Calculated properties

Task: estimate the DFT-r2SCAN result for interfacial diffusion of Ni along the Ti-terminated Rh(111)–TiN(111) coincidence boundary (16:13 coincidence cell, rotation angle 13.9°, TiN strained by -0.4% and -0.4%) (remark: this method missed its lab check; an idealized interface; metastable, as the host can rebuild around the defect).
Answer: E_m of the substitutional Ni–Rh vacancy pair along [1̄01] 1.75 eV and E_m of the substitutional Ni–Rh vacancy pair along [12̄1] 1.75 eV